Computed values

According to SCAN, B2 MoW (Pm-3m) has an average DOS within approximately ±0.4 eV of the Fermi level of 0.475 states/eV per atom, a ħω_p (directional average) of 7.524 eV, a ρ_0λ averaged over transport directions of 7.112 10⁻¹⁶ Ω m² and a ΔE_mix vs. Im-3m Mo and Im-3m W of -2.242 meV/atom. At the PW91 level, a Te-for-P substitution in tantalum monophosphide (P-6m2, #187) (12.5% Te-doped, under -1.2% (0001) epitaxial strain) shows an average DOS within approximately ±0.4 eV of the Fermi level of 0.225 states/eV per atom. According to WC, a neutral vacant Al site (5-fold site) in SrAl4 (I4/mmm, #139) (25 atoms/cell) has an average DOS within approximately ±0.4 eV of the Fermi level of 0.326 states/eV per atom. According to DFT-PBEsol, a neutral Zn vacancy in Cu2ZnPbS4 (I-4) (32-atom cell) has an average DOS within approximately ±0.4 eV of the Fermi level of 0.392 states/eV per atom. At the DFT-PBEsol level, an O-for-N substitution in γ′-Fe3PdN (12.5% O doping) shows an average DOS within approximately ±0.4 eV of the Fermi level of 0.931 states/eV per atom, a spin polarisation of the electronic states near the Fermi level of -55.56 %, a total spin magnetic moment of the cell of 63.61 μB and a max. atomic spin moment m_s of 2.568 μB. According to DFT (r2SCAN), an O-for-N substitution (next to 3 Hf, 2 Ti and 1 Zr) in ordered Hf0.5Zr0.25Ti0.25N (P2/m, #10) (6.25% O doping) has an average DOS within approximately ±0.4 eV of the Fermi level of 0.349 states/eV per atom. According to DFT-PBEsol, Zr substituting for Nb in TaNbCN (R3m) (1 in 7) has an average DOS within approximately ±0.4 eV of the Fermi level of 0.313 states/eV per atom. At the DFT (r2SCAN) level, a neutral Mo vacancy (site 2 of 2) in MoN (P63/mmc) (32-atom cell) shows an average DOS within approximately ±0.4 eV of the Fermi level of 0.378 states/eV per atom. According to DFT-PBE, a neutral vacant Ga site (site 3 of 4) in ordered GaAs0.25Sb0.75 (P3m1, #156) (32 atoms/cell) has an average DOS within approximately ±0.4 eV of the Fermi level of 0.245 states/eV per atom. According to DFT (r2SCAN), Ta substituting for W in TiWCN (P3m1) (25% Ta) has an average DOS within approximately ±0.4 eV of the Fermi level of 0.263 states/eV per atom, a spin polarisation of the electronic states near the Fermi level of 38.43 %, a total spin magnetic moment of the cell of 3.247 μB and a max. atomic spin moment m_s of 0.693 μB. At the AM05 level, a Li-for-Hg substitution in HgGeN2 (P3m1, #156) (25% Li doping) shows an average DOS within approximately ±0.4 eV of the Fermi level of 0.234 states/eV per atom. At the DFT-PBEsol level, HfCoNiSi2 (C2/m, #12) shows an average DOS within approximately ±0.4 eV of the Fermi level of 0.622 states/eV per atom. According to DFT-PBE, cadmium tin diphosphide (R3m, #160) has an average DOS within approximately ±0.4 eV of the Fermi level of 0.164 states/eV per atom. According to DFT (r2SCAN), a Hf-for-Y substitution in CaCu5-type YNi5 (1 out of 6) has an average DOS within approximately ±0.4 eV of the Fermi level of 0.877 states/eV per atom, a spin polarisation of the electronic states near the Fermi level of -44.69 % and a max. atomic spin moment m_s of 0.436 μB. At the PBE+D3 level, SrLi (Pm-3m, #221) shows an average DOS within approximately ±0.4 eV of the Fermi level of 0.962 states/eV per atom, a ħω_p (directional average) of 4.616 eV, a ρ_0λ averaged over transport directions of 12.77 10⁻¹⁶ Ω m² and a ΔE_mix vs. Im-3m Sr and Im-3m Li of -31.04 meV/atom. At the DFT-PBE level, MnFe3 (R-3m, #166) shows an average DOS within approximately ±0.4 eV of the Fermi level of 1.168 states/eV per atom, a spin polarisation of the electronic states near the Fermi level of 44.07 % and a max. atomic spin moment m_s of 2.037 μB.